First-principles data

compound & case & theory & remark & energy of the transition state less that on the clean surface, both relative to the gas [eV] \\
\hline
CH$_{3}$CH$_{2}$OH(ads) → CH$_{3}$CH$_{2}$O(ads) + H(ads) on acetylacetonate-covered Rh(111) (1.9 ligands/nm²) & 1.57 nm² cell, acac: acetylacetonate & rev-vdW-DF2 & this method missed its lab check on clean surfaces' barriers; the barrier may be too high, as the path starts above the reactants' lowest state; the clean surface's cell may differ in width & 0.03 \\
reaction Ir(MeCp)(chd)* → Ir(cyclo[C(CH2)CHCHCHCH])(chd)* + H* on Ir(211) precovered with 7.7 NH per nm² & 1.82 nm² cell, chd: 1,3-cyclohexadiene & r2SCAN+rVV10//rev-vdW-DF2 & the same calculation in rev-vdW-DF2 missed its lab check on clean surfaces' barriers; it binds differently on the clean surface & 2.70 \\
reaction Co(acac)3* → Co(CH3C(O)CHC(CH2)O)(acac)2* + H* on Co/Si-terminated CoSi(100) precovered with 1.3 acac per nm² & 1.56 nm² cell, acac: acetylacetonate & optB88-vdW//rev-vdW-DF2 & the same calculation in rev-vdW-DF2 missed its lab check on clean surfaces' barriers; it binds differently on the clean surface & 1.14 \\
elementary step Mo((CH$_{3}$)$_{3}$CN)2Cl$_{2}$* → Mo(CH$_{3}$C(CH$_{2}$)(CH$_{3}$)N)((CH$_{3}$)$_{3}$CN)Cl$_{2}$* + H* on an Si-precovered (11.4 nm⁻²) Mo(110) slab & 1.75 nm² cell & optB88-vdW//rev-vdW-DF2 & the same calculation in rev-vdW-DF2 missed its lab check on clean surfaces' barriers; the surface itself rearranges; the clean surface was searched harder than the layer & 4.06 \\
conversion of adsorbed N$_{2}$H$_{4}$ to adsorbed NH$_{2}$NH plus adsorbed hydrogen on Ru(0001) covered beforehand by 1.3 DMBD per nm² & 1.59 nm² cell, dmbd: 2,3-dimethylbutadiene & rev-vdW-DF2 & this method missed its lab check on clean surfaces' barriers; the clean surface's cell may differ in width & 0.26 \\
the reaction Ni(iPr-amd)2* → Ni(iPr-amd)* + iPr-amd* on Al/Ni-terminated NiAl(110) precovered with 4.9 C2H5 per nm² & 1.64 nm² cell, iPr-amd: N,N'-diisopropylacetamidinate & r2SCAN+rVV10//rev-vdW-DF2 & the same calculation in rev-vdW-DF2 missed its lab check on clean surfaces' barriers; the barrier may be too high, as the path starts above the reactants' lowest state; the clean surface was searched harder than the layer; it binds differently on the clean surface & 4.17 \\